First-principles data

Formula & Space group & Case & Theory & Remark & E$_{bind}$ (In$_{\mathrm{Hf}}$′ + S$_{\mathrm{O}}^{••••}$ → (In$_{\mathrm{Hf}}$-S$_{\mathrm{O}}$)$^{•••}$, positive means attraction) [eV] & E$_{bind}$ (In$_{\mathrm{Hf}}$′ + S$_{\mathrm{O}}^{••}$ → (In$_{\mathrm{Hf}}$-S$_{\mathrm{O}}$)$^{•}$, positive means attraction) [eV] & E$_{bind}$ (In$_{\mathrm{Hf}}$′ + S$_{\mathrm{O}}^{×}$ → (In$_{\mathrm{Hf}}$-S$_{\mathrm{O}}$)′, positive means attraction) [eV] \\
\hline
monoclinic HfO$_2$ & P2$_1$/c, no. 14 & nearest-neighbor S$_{\mathrm{O}}$–In$_{\mathrm{Hf}}$ pair & r²SCAN & a level of In_Hf–S_O may be missing & 1.63 & 0.95 & 0.64 \\